When Ce3FeAlS7 (P63, no. 173) is calculated with DFT-r2SCAN, the energy of cohesion is 5.30 eV/atom and the density is 4.53 g/cm³.